First-principles data

HgZn<sub>2</sub>Te<sub>3</sub> (space group P3m1), (11-20) surface, film thickness 4.4 Å
functional: DFT-PBEsol
IP: 5.3 eV

Au<sub>5</sub>BiS<sub>4</sub> (space group P-1), (100) surface, film thickness 12.1 Å
functional: mBEEF
IP: 5.5 eV

Hg2SeTe (space group I-42d), (110) surface, 9.0 Å film
functional: DFT-r2SCAN
IP: 5.3 eV

FrNaH<sub>2</sub> (space group P4/nmm), (100) surface, film thickness 9.0 Å
functional: DFT-PBEsol
IP: 3.6 eV

GaAl<sub>4</sub>Sb<sub>5</sub> (space group I-4m2), (100) surface, film thickness 8.7 Å
functional: DFT-r2SCAN
IP: 5.0 eV

alpha-Rb<sub>2</sub>Te (space group Pnma), (010) surface, film thickness 11.0 Å
functional: DFT-PBEsol
IP: 3.3 eV
observed: Rb2Te (phase not stated): ionisation energy = 3.7 eV (photoemission threshold)

Ga<sub>4</sub>NP<sub>2</sub>As (space group Cm), (010) surface, film thickness 5.6 Å
functional: HSE12
IP: 6.0 eV

InBNP (space group Cm), (010) surface, 6.0 Å film
functional: vdW-DF2
IP: 5.2 eV

Pb<sub>3</sub>CdSSe<sub>3</sub>, 2D form
functional: DFT-HSE06
remark: doubtful
IP: 4.9 eV

MgZnS<sub>2</sub> (space group Pmc2<sub>1</sub>), (010) surface, film thickness 6.8 Å
functional: DFT-r2SCAN
IP: 6.4 eV

Pb<sub>4</sub>SnSSe<sub>4</sub> (space group I4/m), (100) surface, film thickness 4.8 Å
functional: DFT-r2SCAN
IP: 4.5 eV

Sn<sub>3</sub>Ge<sub>2</sub>S<sub>2</sub>Se<sub>8</sub> (space group Cm), 2D form, 1-layer
functional: sX-LDA
remark: doubtful
IP: 6.5 eV

InAlCl6, sheet
functional: HISS
IP: 9.5 eV

TiSnS<sub>3</sub>Se, neutral vacant S site (Va<sub>S</sub>) (site 4 of 6) in a sheet, 36 atoms/cell
functional: DFT (LDA)
remark: doubtful
IP: 5.7 eV

KIrF6, (11-20) film, about 8 Å thick (on the ordered crystal's own axes), with Cl for the outermost F
functional: DFT-r2SCAN
IP: 7.1 eV

HC<sub>2</sub>N<sub>3</sub> (space group Cmc2<sub>1</sub>), (110) surface, film thickness 11.6 Å
functional: HSE12s
IP: 7.6 eV

ScPb<sub>2</sub>BiO<sub>6</sub> (space group P2<sub>1</sub>/c), (010) surface, film thickness 8.8 Å
functional: HISS+SOC
IP: 7.0 eV

Mg<sub>3</sub>SSe<sub>2</sub> (space group Cc), (010) surface, film thickness 18.6 Å
functional: DFT (LDA)
IP: 6.4 eV

SrPdF6 (space group R-3m), (11-20) surface, 3.6 Å film
functional: HISS
IP: 11.0 eV

AuSnSb<sub>2</sub> (space group I-42d), (110) surface, film thickness 9.0 Å
functional: PBEsol+D3(BJ)
IP: 4.5 eV

BaNiF6, (11-20) film, about 11 Å thick
functional: DFT-HSE06
IP: 10.5 eV

BaAlSnH (space group P3m1), (11-20) surface, film thickness 4.6 Å
functional: DFT-PBEsol
IP: 3.7 eV

GaBP<sub>2</sub> (space group P3m1), (11-20) surface, film thickness 8.7 Å
functional: DFT-HSE06
IP: 5.6 eV

Ba<sub>2</sub>MgAs<sub>2</sub> (space group Cmc2<sub>1</sub>), (100) surface, film thickness 6.8 Å
functional: DFT-r2SCAN
IP: 3.2 eV

CoPSe (space group Pbca), (001) surface, film thickness 11.1 Å
functional: HSE12
IP: 5.5 eV

CdZn<sub>3</sub>Se<sub>2</sub>Te<sub>2</sub> (space group P3m1), (11-20) surface, film thickness 6.3 Å
functional: DFT-HSE06
IP: 6.1 eV

HgZn<sub>2</sub>SSe<sub>2</sub> (space group Cm), (010) surface, film thickness 8.0 Å
functional: WC
IP: 5.7 eV

ScAlCl<sub>6</sub> (space group R3), 2D form, 2-layer stack
functional: DFT (LDA)
IP: 8.2 eV

Hf2FePtSb2 (space group I-42d), (110) surface, 10.9 Å film
functional: DFT-r2SCAN
IP: 4.1 eV

Sr2VN3 (space group C2/c), (001) surface, 6.1 Å film
functional: r²SCAN+rVV10
IP: 3.8 eV

RbH<sub>2</sub>OF (space group Pnma), (010) surface, film thickness 8.3 Å
functional: HISS
IP: 8.6 eV

MgC<sub>2</sub> (space group P4<sub>2</sub>/mnm), (100) surface, film thickness 7.8 Å
functional: DFT-PBEsol
IP: 6.2 eV